First-principles data

Formula	Case	Functional	Remark	Stable net charge throughout the forbidden gap of the 4H polytype of SiC [e]
substitutional C on the Si site near the interface of SiO2 on the polar faces of 4H-SiC, model 3	in 4H-SiC, 6.4 Å from C-face SiO2/4H-SiC(000-1) interface 2, site coordinated by 4 C	HSE06 hybrid DFT	one site in one model; shallow levels aren't counted	0.00